{"compound": "Ag2CdSnTeSe3", "space_group": "Cm", "system": "temperature: 300, doping: 20", "method": "a constant relaxation time in r2SCAN with spin-orbit coupling", "constant-relaxation-time thermoelectric power for 10²⁰ holes/cm³ at 300 K [uV/K]": 111}
{"compound": "AgGaTe2 (silver gallium telluride)", "space_group": "I-42d, no. 122", "system": "temperature: 300, doping: 20", "method": "a constant relaxation time in r2SCAN with spin-orbit coupling", "constant-relaxation-time thermoelectric power for 10²⁰ holes/cm³ at 300 K [uV/K]": 96}